Y2Co2Ga (space group P4/mbm), neutral Y vacancy, 30-atom cell, from the pure elements
functional: DFT-PBEsol
remark: doubtful: it relaxed to a cell whose proportions differ from the given one's by over 8%
defect formation energy: 3.43 eV